Calculated properties

formula & space group & case & method & result \\
\hline
kesterite SnZnCu2Se4 & I-4, #82 & Cu 2p, reference: copper, in space group 225 & r2SCAN & E_B measured from E_VBM 932.13 eV; XPS binding energy shift -0.57 eV; initial-state contribution to the core-level shift -1.31 eV; relaxation contribution to the binding energy shift 0.74 eV \\
AgCu2AsS4 & I-42m & As 3d core level, reference: arsenic, in space group 166 & r2SCAN & E_B measured from E_VBM 42.90 eV; XPS binding energy shift 1.20 eV; initial-state contribution to the core-level shift 1.13 eV; relaxation contribution to the binding energy shift 0.07 eV \\
γ-MnO2 & C2/m & O 1s core level, reference: IrO2, in space group 136 & r2SCAN & E_B measured from E_VBM 528.73 eV; XPS binding energy shift -1.27 eV; initial-state contribution to the core-level shift -1.82 eV; relaxation contribution to the binding energy shift 0.55 eV \\
cubic Y3LaO6 & Ia-3, #206 & O 1s, reference: IrO2, in space group 136 & r2SCAN & E_B measured from E_VBM 527.47 eV; XPS binding energy shift -2.53 eV; initial-state contribution to the core-level shift -4.09 eV; relaxation contribution to the binding energy shift 1.57 eV \\
tetragonal BaSeS2 & P-42_1m, #113 & S 2p3/2 & HSE06 & E_B measured from E_VBM 160.53 eV \\
tetragonal ordered MgSn0.5Si0.5P2 & I-4, #82 & Si 2p3/2 & HSE06 & E_B measured from E_VBM 99.42 eV \\
orthorhombic MoMg3N4 & Pmn2_1, #31 & Mg 2p, reference: magnesium, in space group 194 & r2SCAN & E_B measured from E_VBM 47.84 eV; XPS binding energy shift -1.66 eV; initial-state contribution to the core-level shift -3.21 eV; relaxation contribution to the binding energy shift 1.56 eV \\
tetragonal ordered PbZr0.25Ti0.75O3 & I4mm, #107 & Ti 2p3/2 & HSE06 & E_B measured from E_VBM 455.83 eV \\
monoclinic BaSi7N10 & Pc, #7 & Si 2p, reference: silicon, in space group 227 & r2SCAN & E_B measured from E_VBM 99.96 eV; XPS binding energy shift 1.17 eV; initial-state contribution to the core-level shift -0.38 eV; relaxation contribution to the binding energy shift 1.56 eV \\
sulvanite-type VCu3Se4 & - & Cu 2p3/2 & HSE06 & E_B measured from E_VBM 929.93 eV \\
monoclinic Nb2SrO6 & C2/m, #12 & Sr 3d5/2 & HSE06 & E_B measured from E_VBM 128.73 eV \\
perovskite VGdO3 & - & V 2p3/2 & r2SCAN+U & E_B measured from E_VBM 514.52 eV \\